amorphous InGaZnO4 of low density (5.53 g/cm³), O atom (bonded to 1 In, 1 Ga and 1 Zn; 2.86 Å from the defect) at an O vacancy (charge +2; the missing O was bonded to 2 Ga and 1 Zn; nearest metals Ga at 1.8 Å, Zn at 2.0 Å, Ga at 2.1 Å, Ga at 3.3 Å and Ga at 3.7 Å) / DFT (r2SCAN) (remark: not checked against measurements; a learned potential made the glass; without the cell's charged background, about 0.2 eV higher per unit of positive charge; with the core hole its sign may differ) / initial-state O 1s core-level shift (CLS) from the mean O binding energy in the defect-free film 0.53 eV / ΔEB(O 1s, initial state) with respect to the same site in the defect-free cell 0.77 eV